First-principles data

Q: What does PBEsol give for SnSiGe2 in R3m?
A: The electronic density of states near the Fermi level (within about 0.2 eV) is 0.062 states/eV per atom.

Q: What does PBE give for Mo2WTaC4 in No. 156 (on the lattice of TaWMo2N4)?
A: The electronic density of states near the Fermi level (within about 0.2 eV) is 0.363 states/eV per atom.